Compound & Case & Functional & Remark & Solute segregation energy from the preferred site in bulk copper (negative for binding) [eV] \\
\hline
tantalum interfacial diffusion at the coincidence-lattice interface of Cu(111) against Si3N4(0001) in its β phase & 9:1 heterointerface supercell, azimuthal angle 0°, misfit strain of -0.3% and -0.3% accommodated in Si3N4 & DFT (r2SCAN) & this method missed its lab check; an idealized interface & -0.67 \\